At the r2SCAN+U and HSE06 level, KMnPO4 (P-1) shows a static dielectric constant of 7.4.
According to r2SCAN, tetragonal aluminium nitride (No. 136) (evaluated at temperature T = 300 K) has a force from third-order IFCs as % of that from second-order IFCs at classical thermal displacements of 13, a four-phonon percentage of the total scattering rate of heat-carrying phonons of 2 and a Wigner coherence term as a percentage of total κL of 0.00.
At the r2SCAN level, hexagonal TaZn2 (No. 194) shows an orientation-averaged linear expansion coefficient α(300 K) of 10.3 ppm/K, a mean CLTE, 300 K to 1000 K of 10.8 ppm/K, a fully quasi-harmonic thermal expansion coefficient at room temperature of 10.8 ppm/K, a thermal expansivity due to electrons of 0.1 ppm/K, a Grüneisen parameter γ at room temperature of 1.87 and a thermal pressure slope αV·KT at room temperature of 5.1 MPa/K.
According to r2SCAN, orthorhombic silicon(IV) oxide (No. 72) has a volumetric elastic modulus of 29 GPa. Experimentally, SiO2 (amorphous) has a bulk modulus of 38 GPa (293 K).
At the r2SCAN level, triclinic SrAuF6 (No. 2) (evaluated at temperature T = 300 K) shows a lattice contribution to the thermal conductivity along a within one grain of size 100 nm of 1.7 W/(m·K), a κL along b in a single 100 nm grain of 1.4 W/(m·K) and a grain-interior phonon thermal conductivity parallel to c at 100 nm grain size of 1.6 W/(m·K).
At the r2SCAN+U and HSE06 level, triclinic Ti5O9 (No. 1) (remark: signs depend on the cell's orientation) shows an e21 of -0.22 C m⁻², an e22 of -0.89 C m⁻², an e23 of -0.01 C m⁻², an e24 of -0.13 C m⁻², an e25 of -0.19 C m⁻² and an e26 of -0.35 C m⁻².
At the r2SCAN + SOC level, Y3Rh9Sn3Si2 (P-62m) (remark: The undoped crystal's own electrons and holes change the coefficient by 10 μV/K or more up to 10²¹ per cm³ at 300 K, up to 10²¹ at 600 K and up to 10²¹ at 900 K, and the second set's often at heavier doping and lower temperature too. Those values, of which some even have their sign reversed, hang on the overlap, and on giving electrons and holes the same relaxation time. HSE06 gives these bands no gap) shows a Seebeck coefficient S (undoped, DOS scattering, 300 K) of 16 uV/K, a Seebeck coefficient S (undoped, DOS scattering, 600 K) of 19 uV/K and a Seebeck coefficient S (undoped, DOS scattering, 900 K) of 17 uV/K.
At the HSE06 + SOC level, holes in monoclinic MgSn(SO4)2 (No. 12) shows a Seebeck coefficient at 900 K and a carrier concentration of 1e+18 cm⁻³ of 774 uV/K, a Seebeck coefficient at 900 K and a carrier concentration of 1e+19 cm⁻³ of 575 uV/K, a Seebeck coefficient at 900 K and a carrier concentration of 1e+20 cm⁻³ of 377 uV/K and a Seebeck coefficient at 900 K and a carrier concentration of 1e+21 cm⁻³ of 181 uV/K.